| formula | space group | case | method | remark | density of states within about 0.4 eV of the Fermi level [states/eV per atom] |
|---|---|---|---|---|---|
| potarite (PdHg) | - | Ga atom occupying a Hg lattice site (Ga_Hg), substituted fraction x = 1/16 | SCAN | - | 0.300 |
| NbWO4 | P-6m2 | Sb substituting for W, under +1.5% of biaxial strain in the (0001) plane, 1 in 4 | PBE+D3(BJ) | doubtful | 0.447 |
| Hf2Ta3NbC6 | Pm | - | GGA-PBEsol | - | 0.284 |
| MoTaS4 | #187 | neutral Cu interstitial (Cu_i), simulation box of 24 atoms | r2SCAN+rVV10 | - | 0.238 |